First-principles data

AsCsH (C2/m, #12) by DFT-r2SCAN → shear sound speed (polycrystalline) 1.262 km/s, Debye temperature from elastic constants 134.9 K